{"compound": "LiGaSn2Se6", "space_group": "Cc", "system": "(010) surface", "method": "r²SCAN", "remark": "perhaps lowered by a distortion", "surface energy [J/m2]": 0.43}
{"compound": "Be3ZnTe4(310)", "space_group": "P-43m", "method": "r²SCAN", "remark": "perhaps lowered by a distortion", "surface energy [J/m2]": 0.60}
{"compound": "Sn2GaPd8(112)", "space_group": "P4/mmm", "method": "r²SCAN", "surface energy [J/m2]": 1.34}
{"compound": "Cd4Se3S(110)", "space_group": "Pmn2_1", "method": "r²SCAN+rVV10", "surface energy [J/m2]": 0.45}